We ran MACE-MPA-0+D3(BJ) (machine-learned potential) on orthorhombic As2 In3 P1 in Cmc21, No. 36 and found that its bulk modulus is 63 GPa.